First-principles data

a-InGaZnO₄ with OH coverage of 6.9 nm⁻², adsorbed product of the step O-Si(SiCl3)Cl2* + H2O → O-Si(SiCl3)Cl(OH)* + HCl (earlier: Si2Cl6 binds at O-H and loses Cl as HCl; SiCl3 = trichlorosilyl), coverage 0.86 × 10¹⁴ cm⁻² | r2SCAN on r2SCAN+rVV10 geometries (remark: one small patch, and a learned potential made the glass; the surface is metastable, as it has a lower form; the product may have lower forms) | adsorbate-induced VL shift vs. the surface before adsorption: 0.47 eV
α-cristobalite SiO₂(101) surface with 4.9 single silanol groups per nm², C atom (in C3H10HfNO2; bonded to 2 H, N and C) of the adsorbed product of the step O-Hf(NEtMe)2(OH)* + H2O → O-Hf(NEtMe)(OH)2* + HNEtMe (earlier: Hf(NEtMe)4 binds at O-H and loses NEtMe as HNEtMe, then H2O replaces the grafted group's NEtMe with OH, releasing HNEtMe), coverage 0.61 × 10¹⁴ cm⁻² | HSE06 ΔSCF on r2SCAN+rVV10 geometries (remark: not checked against measurements; the product may have lower forms) | C 1s chemical shift referenced to the carbon atom bonded to 2 H, N and C in the free tetrakis(ethylmethylamido)hafnium molecule: 0.38 eV
clean Ru(0001) surface, reaction RuCpEt(CO)2 → Ru(C5H5)Et(CO)* + CO* (RuCpEt(CO)2 = dicarbonyl(cyclopentadienyl)(ethyl)ruthenium) at a full inhibitor layer of butanethiol (bound by BuSH → C4H9S* + ½ H2; 5.7 per nm²), less one molecule per cell,, in-plane cell area 1.57 nm² | optB88-vdW//r2SCAN+rVV10 (remark: not checked against measurements; the inhibitors move aside, over an unknown barrier; the top may be a constrained point on the way into the layer) | TS energy relative to separated reactants: 0.76 eV | transition-state destabilization by the inhibitor (positive if raised), inhibited minus uninhibited surface at their respective best sites: 3.32 eV